DFT results

r²SCAN run on Na2PdSe2 (space group Cmc21) finished: electron DOS mass m_de = 2.2 m_e, N_C (300 K) = 8.4e+19 cm⁻³, energy offset of the second conduction band from the first = 0.24 eV, valence-band hole effective mass = 1.5 m_e, valence band DOS mass = 1.6 m_e, effective density of states in the valence band at 300 K = 5.2e+19 cm⁻³